Calculated properties

At the r²SCAN level, W4CuAgGa2 [No. 6] shows a mean W-site bond distance (CN = 14) of 2.902 Å. According to r²SCAN, VW2 [No. 11] has a mean W-site bond distance (CN = 14) of 2.886 Å.